DFT results

formula; space group; case; theory; remark; work-function shift Δφ with respect to the clean surface [eV]
ruthenium; #194; H adatom on the (0001) surface, (011̄9) vicinal, no reconstruction, step B (close-packed, triangular microfacet), alternating A/B steps, average terrace width 10.5 Å, H* in a mid-terrace hcp hollow, CN = 3 (terrace Ru), 1 H/8.1 Å of step; PBEsol; converged only to about 0.04 eV; -0.04
copper; #225; N adatom on the (111) surface, non-reconstructed (332) vicinal, 11.7 Å terraces separated by close-packed type-B steps with triangular microfacets, N at 7.6 Å intervals along the step, each binding 1 step-bottom, 2 step-edge and 2 terrace Cu; PBEsol; converged only to about 0.04 eV; 0.14